First-principles data

Task: estimate the r2SCAN+rVV10 result for gallium antimonide (110) deposited on trigonal silica (01-11).
Answer: work of separation W_sep 0.426 J/m^2, closest atomic contact across the interface 1.85 Å and interface dipole -0.469 eV

Task: estimate the r2SCAN+rVV10 result for AgScO2 (0001) deposited on zinc oxide (0001)A.
Answer: work of separation W_sep 1.69 J/m^2, closest atomic contact across the interface 2.03 Å and interface dipole -1.25 eV

Task: estimate the r2SCAN+rVV10 result for cubic gallium nitride (100) deposited on sodium fluoride (100).
Answer: work of separation W_sep 0.926 J/m^2, closest atomic contact across the interface 2.27 Å and interface dipole 2.56 eV

Q: What does r2SCAN+rVV10 give for copper aluminum diselenide (103) deposited on copper gallium sulfide (103), lattice match 3?
A: The work of separation W_sep is 1.76 J/m^2, the closest atomic contact across the interface is 2.22 Å and the interface dipole is -0.376 eV.

Q: What does r2SCAN+rVV10 give for F-43m ZnS(100) on Fm-3m RbH(100)?
A: The work of separation W_sep is 0.719 J/m^2, the closest atomic contact across the interface is 1.61 Å and the interface dipole is 1.66 eV.

Q: What does r2SCAN+rVV10 give for strontium titanate (100) deposited on barium molybdate (001)?
A: The work of separation W_sep is 1.19 J/m^2, the closest atomic contact across the interface is 2.18 Å and the interface dipole is 0.731 eV.

Task: estimate the r2SCAN+rVV10 result for Fm-3m RbH(110) on P21/c Ca3WO6(001).
Answer: work of separation W_sep 0.888 J/m^2, closest atomic contact across the interface 1.87 Å and interface dipole -1.12 eV

Q: What does r2SCAN+rVV10 give for antimony (0001) deposited on copper (100), lattice match 3?
A: The work of separation W_sep is 1.37 J/m^2, the closest atomic contact across the interface is 2.48 Å and the contact potential difference (CPD) is -0.392 eV.

Task: estimate the r2SCAN+rVV10 result for V3Ge (100) deposited on Ba2Nb5O9 (001).
Answer: work of separation W_sep 2.24 J/m^2, closest atomic contact across the interface 1.87 Å and contact potential difference (CPD) 0.530 eV

Task: estimate the r2SCAN+rVV10 result for thallium indium ditelluride (110) deposited on beryllium oxide (10-10).
Answer: work of separation W_sep 0.261 J/m^2, closest atomic contact across the interface 3.02 Å and interface dipole -0.103 eV

Q: What does r2SCAN+rVV10 give for Bi2MoO6 (110) deposited on zinc selenide (100), lattice match 2?
A: The work of separation W_sep is 0.636 J/m^2, the closest atomic contact across the interface is 2.09 Å and the interface dipole is -0.905 eV.

Task: estimate the r2SCAN+rVV10 result for CaZnF4 (001) deposited on manganese selenide (100).
Answer: work of separation W_sep 0.982 J/m^2, closest atomic contact across the interface 2.10 Å and interface dipole -0.0101 eV